{"compound": "Ni2ZrSi2", "space_group": "I4/mmm", "method": "optPBE-vdW", "formation energy from the elements [eV atom⁻¹]": -0.76}
{"compound": "SnAg2AsP", "space_group": "P2/c", "system": "periodic 2/2 multilayer", "method": "HSE06", "remark": "doubtful: it includes the strain energy of another functional's geometry", "formation energy from the elements [eV atom⁻¹]": 0.14}
{"compound": "Ir3Fe", "space_group": "Pm-3m", "method": "RPA@PBEsol", "remark": "not the ground state; doubtful: it includes the strain energy of another functional's geometry", "formation energy from the elements [eV atom⁻¹]": 0.00}
{"compound": "YSeS", "space_group": "Pmmm", "system": "1 + 1 superlattice", "method": "r2SCAN-L", "remark": "doubtful: it includes the strain energy of another functional's geometry", "formation energy from the elements [eV atom⁻¹]": -1.81}